First-principles data

With DFT (PBE), we obtain for SrZrO3 (Pnma) a calculated least direct gap of 3.76 eV.